Computed values

rev-vdW-DF2 predicts that AlH(CH$_{3}$)Cl(a) → AlH(CH$_{3}$)(a) + Cl(a) on CoAl(110)-Al/Co has a Al-Cl distance in the transition state (breaking bond) of 2.54 Å, a magnitude of the transition state's imaginary frequency (rigid slab) of 65 cm-1, a net Bader charge on the adsorbate in the transition state of 0.05 e and a zero-point correction to the forward barrier of -0.01 eV.
rev-vdW-DF2 gives substitutional C on the Te site in freestanding 2H-MoTe$_{2}$ monolayer a most stable charge with Fermi level in mid gap of 0.00 e.
DFT-HSE06 gives a Ge vacancy near the interface of SiO2 on relaxed Si0.75Ge0.25(001) (7.9 Å into Si$_{0.75}$Ge$_{0.25}$ from interface 1, local environment 1 Ge + 3 Si) (remark: one site in one model; this method missed its lab check) an isotropic Si-29 hyperfine coupling of the atom with the most spin (charge state +1) of -302.7 MHz.
DFT-r2SCAN gives Ge interstitial in hydrogenated amorphous silicon nitride (a-SiN:H, 20 at.% H) (q = 0, cell-to-cell mean) (remark: the glass is a bond-switching model; the guest binds to a flaw of the glass in some cells) a Bader charge of Ge (at the start of migration) of 0.84 e, a net spin moment (at the start of migration) of 0 μB, a distance from Ge to its nearest atom (at the start of migration) of 1.66 Å and a strain energy of the glass (at the start of migration) of 5.25 eV.
B3LYP-D4/C-PCM gives the second intermediate in the aqueous cleavage of the Sn-O bond of Sn(OH)3-OIn(OH)2(H2O) (a cluster model of an oxide of In, Ga, Zn or Sn, such as IGZO or ITO) by H2O2 (keeping its O-O bond) (3 further explicit waters, etchant at 1 mol/L, a path on which the metal first binds the new group; at this point: with the bond whole and a new group other than water on the metal) a Sn-O distance (bond to the leaving group) of 2.167 Å.
r²SCAN+rVV10 gives antipolar orthorhombic (Pbca) ZrO2 with La on 6.25% of the cation sites and compensating vacancies on 1.56% of the O sites, with the dopants filling adjacent cation planes in turn, normal to the polar phase's c axis (relaxed lattice, Zr$_{30}$La$_{2}$O$_{63}$ simulation cell) a mean Bader charge of La of 2.11 e, a mean Bader charge of Zr of 2.69 e and a mean Bader charge of O of -1.35 e.
transition-state theory on HSE06-D3(BJ)//r²SCAN+rVV10 gives 3-hexyne adsorbed on wurtzite CoO(0001) with 5.7 bridging OH per nm² (a model of native cobalt oxide) (lateral cell area 1.40 nm², under 10 Pa of gas) (remark: not checked against measurements) a log10 of the equilibrium fractional coverage by the intact molecule, ignoring reactions (250 °C) of -6.5.
DFT-HSE06 gives Au on Hf's site in monoclinic HfO2 (space group P21/c) (net spin 0 μB at charge -1 and 1 μB at charge -2) (remark: such values missed their lab check) a relaxation energy (charge -1, from the geometry of charge -2) of 1.34 eV, a Huang Rhys factor (charge -1, from the geometry of charge -2) of 29, an effective phonon energy (charge -1, along the -1/-2 configuration coordinate) of 41 meV, a relaxation energy (charge -2, from the geometry of charge -1) of 1.39 eV, a Huang Rhys factor (charge -2, from the geometry of charge -1) of 33 and an effective phonon energy (charge -2, along the -1/-2 configuration coordinate) of 37 meV.
HSE06 on r²SCAN+rVV10 geometries predicts that GaN in the NaCl (B1) structure containing 4.17% indium on the metal sites (fully relaxed Ga$_{46}$In$_{2}$N$_{48}$ supercell, one special quasi-random structure) (remark: not checked against measurements) has a highest filled level relative to the wurtzite phase's (aligned at the anions) of 0.10 eV and a lowest empty level relative to the wurtzite phase's (aligned at the anions) of -1.07 eV.
DFT-r2SCAN gives the divacancy (V$_\text{C}$–V$_\text{C}$) in carbon (C) (space group Fd$\bar{3}$m) (most stable geometry for each charge state) (remark: the spin is unsure) a transition level above valence band (0/-1) of 1.83 eV, a pressure coefficient of the transition level's height above the valence band (0/-1) of -1 meV/GPa and a pressure coefficient of the transition level's depth below the conduction band (0/-1) of 7 meV/GPa.
HISS gives N occupying the oxygen site in a-InGaZnO$_{4}$ cooled from the melt at 270 K/ps (O position, pre-defect bond distances (Å): 1.83 (Ga), 2.02 (Zn), 2.14 (In), 2.21 (In)) (remark: a learned potential made the glass; not checked against measurements, and a related check on crystals missed; one site in one model) a reaction energy of filling the O vacancy (negative if favourable) (from ½N2, charge 0 when empty and -1 when filled, Fermi level at the conduction band minimum) of -0.85 eV and a reaction energy of filling the O vacancy (negative if favourable) (from ½N2, charge +2 when empty and -1 when filled, Fermi level at the conduction band minimum) of -1.97 eV.
RPBE at r²SCAN's lattice predicts that a vacancy–P defect pair (V$_\text{Si}$–P$_\text{Si}$) in beta-trisilicon tetranitride (charge -3, Cs symmetry, local vibrational mode: the highest of 3 found about its light atoms, mainly a stretch of N-P) (remark: further local modes may be missing) has a harmonic wavenumber of 1426 cm-1.
ωB97M-V//ωB97X-D3(BJ) gives gaseous ZrMe (name: methylzirconium) (remark: a ground state's spin is unsure) a ground-state spin multiplicity of 2.
harmonic transition-state theory on rev-vdW-DF2 gives CH$_{3}$Cl* dissociation to CH$_{3}$* + Cl* over ε-TaN(10$\bar{1}$1) with N termination (remark: this method missed its lab check on barriers) a log10 of the forward rate constant in s⁻¹ (200 °C) of 11.9, a log10 of the forward rate constant in s⁻¹ (300 °C) of 12.3, a log10 of the forward rate constant in s⁻¹ (400 °C) of 12.5, a log10 of the backward rate constant in s⁻¹ (300 °C, per site at unit coverages) of -10.2 and a log10 of the reaction probability per collision from the gas (300 °C) of 0.0.
r²SCAN+rVV10 gives the reaction SiCl2(g) + CH3* → CH2(SiHCl2)* (insertion in a surface bond) at a surface C atom on otherwise H-covered 4H-SiC(000$\bar{1}$) (co-adsorbed H on an adjacent C, slab supercell with 0.98 nm² surface area per side) a length of the new Si-C bond in the product of 1.87 Å and a length of the new Si-H bond in the product of 1.47 Å.
DFT-r2SCAN predicts that charge-compensated La/Si co-doped polar orthorhombic Hf$_{0.5}$Zr$_{0.5}$O$_{2}$ (Pca2_1) with La on 12.5% and Si on 6.25% of cation sites and vacancies on 3.12% of O sites (fully relaxed Hf$_{13}$Zr$_{13}$La$_{4}$Si$_{2}$O$_{62}$ supercell, one special quasi-random structure) (remark: not checked against measurements; the polar phase is strongly distorted) has a mean optical permittivity of 4.61.
r²SCAN+rVV10 gives the P21/c monoclinic phase of Hf$_{0.5}$Zr$_{0.5}$O$_{2}$ with Si dopants occupying 6.25% of cation sites (in-plane cell vectors of the polar phase's (111) plane scaled by -2% biaxial strain, own orientation of lowest energy, one special quasi-random Hf$_{15}$Zr$_{15}$Si$_{2}$O$_{64}$ cell) (remark: the monoclinic phase is strongly distorted) an effective coordination number of O of 3.0 and a mean bond length of O of 2.070 Å.
DFT-r2SCAN predicts that the Mg-F pair (Mg on Cu's site and F on Cu's site) in Cu (space group Fm-3m) (108-site supercell, 1.90 Å apart, on lattice sites 2.53 Å apart, sharing 4 host neighbours) has a change in the relaxation volume on pairing of 1.1 Å³, a largest displacement of a host atom of 0.15 Å, a Bader charge of Mg of 1.56 e, a shortest Mg-Cu distance of 2.59 Å, a displacement of Mg off the lattice site of 0.05 Å and a Bader charge of F of -0.81 e.
r²SCAN+rVV10 gives HF-covered rutile TiO$_{2}$(110) (5.2 HF/nm², initially bare) (1.15 nm^2 surface supercell) (remark: a rebuilt layer, which a real surface needn't reach; from a provisional projection; sensitive to the slab's thickness) a mean H-O ICOHP (added H bonded to 1 O) of -9.17 eV and a mean H-O bond order ICOBI (added H bonded to 1 O) of 0.76.
r²SCAN+SOC + Boltzmann transport with a constant relaxation time gives In$_{2}$Bi (space group P6$_{3}$/mmc) (at the r2SCAN equilibrium geometry) (remark: the same calculation in r2SCAN missed its lab check on Hall coefficients for a constant mean free path; without dispersion, so weakly bound layers or chains may lie too far apart; a component's sign depends on the scattering that is assumed) an ordinary weak-field Hall coefficient at 295 K (negative if electron-like) (field along a) of -3.06 ×10⁻¹⁰ m³/C, an ordinary weak-field Hall coefficient at 295 K (negative if electron-like) (field along c) of 1.14 ×10⁻¹⁰ m³/C and an ordinary weak-field Hall coefficient at 295 K (negative if electron-like) (averaged over directions) of -1.66 ×10⁻¹⁰ m³/C.
HSE06 on r²SCAN geometries gives an O atom (bonded to 1 In, 1 Ga and 1 Zn; 3.27 Å from the defect) at interstitial H (charge -1; as a hydroxyl; nearest metals Ga at 2.4 Å, Zn at 2.7 Å, Ga at 2.8 Å, Zn at 2.8 Å and Zn at 3.0 Å) in amorphous In-Ga-Zn oxide (In:Ga:Zn = 3:1:1) (remark: such values missed their lab check; a learned potential made the glass; it may ionize in a larger cell; metals trap two of the electrons, and in HSE06 such forms are almost never as stable as charge +1; includes a lasting rearrangement of the glass) a quadrupole coupling C_Q of ¹⁷O of 5.73 MHz.
PBE0-D3(BJ)//ωB97X-D3(BJ) gives the gas-phase ion-pair formation e⁻ + InCl2Br → InCl2⁺ + Br⁻ + e⁻ (remark: not checked against measurements) a thermochemical threshold energy at 0 K of 8.01 eV.
r²SCAN+rVV10 gives Pca2₁ HfO$_{2}$ with 6.25% Ce on the cation sites (film orientation (111), biaxial strain -1%, one Hf$_{30}$Ce$_{2}$O$_{64}$ SQS, switching path: uniform, via Pbcm, oxygen through the cation planes) a mean travel of the anions relative to the cations of 0.691 Å and an effective charge of an anion over its travel of -2.05 e.
DFT-r2SCAN gives Co substituting for Ru at the Σ3 (111)[1-10] symmetric tilt grain boundary in CsCl-type RuAl (one solute atom per 0.62 nm²) (remark: not checked against measurements) a segregation energy from a substitutional site in bulk RuAl (negative if bound) (most stable site) of -0.15 eV.
PBE0-D3(BJ)//ωB97X-D3(BJ) gives the gas-phase dissociation InMe2(SiCl3) → InMe(SiCl3) + CH3 (remark: not checked against measurements) a bond dissociation energy at 0 K of 2.57 eV.
r²SCAN+rVV10//rev-vdW-DF2 gives the HI(a) → H(a) + I(a) dissociation step on the Si-terminated TaSi$_{2}$(10$\bar{1}$2) facet (remark: the same calculation in rev-vdW-DF2 missed its lab check) an activation barrier from the adsorbed reactant of 0.04 eV and an energy of the transition state relative to the gas-phase reactant of -0.30 eV.
DFT-r2SCAN gives interstitial molecular N$_{2}$ in amorphous indium gallium oxide (In:Ga = 3:1) (E$_{F}$ = E$_{C}$, N$_{2}$ gas reference, site bordering a void, molecular N$_{2}$ for q = 0, one N without metal bonds, the other with N–In bond length 2.51 Å) (remark: a learned potential made the glass; not checked against measurements; without dispersion; one site in one model) a formation energy (charge 0) of 1.02 eV.
harmonic transition-state theory on RPBE//rev-vdW-DF2 gives the reaction Rh(acac)(cod)* → Rh(cod)* + acac* on Rh(111) precovered with 0.6 acac per nm² (1.57 nm² cell, acac: acetylacetonate, cod: 1,5-cyclooctadiene) (remark: DFT didn't follow the whole path; may be too fast, as any rise to the separated fragments isn't counted) a log10 of the reaction probability per collision from the gas (300 °C, if the layer doesn't block it) of -13.9.
ωB97M-V//ωB97X-D3(BJ) predicts that the gas-phase dissociative ionization e⁻ + GeCl(OMe) → Ge(OMe)⁺ + Cl + 2 e⁻ (remark: not checked against measurements) has a thermochemical threshold energy at 0 K of 10.73 eV.
r²SCAN+rVV10 gives one Ar atom in threefold-coordinated (sp²) amorphous BN (remark: not checked against measurements; the glass is a bond-switching model; in some cells counted from a lower form of the glass, or one of the path's saddles is unconfirmed, so the barrier may be too low) a barrier to permeation (highest point of the easiest path through the glass, relative to the free gas, median over 5 cells) of 3.42 eV, a barrier to permeation with zero-point energy (highest point of the easiest path through the glass, relative to the free gas, median over 5 cells) of 3.45 eV, a barrier to diffusion (highest point of the easiest path through the glass, relative to the lowest site, median over 5 cells) of 3.69 eV and a barrier to diffusion with zero-point energy (highest point of the easiest path through the glass, relative to the lowest site, median over 5 cells) of 3.71 eV.
DFT-r2SCAN predicts that wurtzite GaN with Zn on 8.33% of the cation sites and O on 8.33% of the anion sites (fully relaxed Ga$_{44}$Zn$_{4}$N$_{44}$O$_{4}$ supercell, one special quasi-random structure) (remark: not checked against measurements) has a longitudinal sound speed along c at open circuit of 7.96 km/s.
r²SCAN+rVV10 gives polar orthorhombic (Pca21) Hf0.5Zr0.5O2 with Sc on 6.25% of the cation sites and compensating vacancies on 1.56% of the O sites ((001) film at -1% biaxial strain, one quasi-random Hf15Zr15Sc2O63 cell, uniform polarization reversal through the tetragonal structure) (remark: not checked against measurements) a switching barrier of 48.1 meV per formula unit, an energy of the reversed state relative to the start, with the dopants left in place of 6.4 meV per formula unit and a spontaneous polarization (half the charge switched along c) of 52.9 μC/cm².